First-principles data

Compound & Space group & Functional & Valley splitting Δ$_{v}$ of the valence band edge at the HSE06 level [meV] & HSE06 lowest direct band gap minus fundamental band gap, both including spin–orbit coupling [eV] \\
\hline
GeTe$_{2}$ (germanium ditelluride) & No. 122 & HSE06 with spin-orbit coupling & 0.000 & 0.72 \\
Li4WO5 & I4 & HSE06 with spin-orbit coupling & 4 & 0.05 \\